DFT results

DFT (r2SCAN) gives a (010)-oriented surface of PdS2 (Pnnm) a surface formation energy of 0.1 J/m2.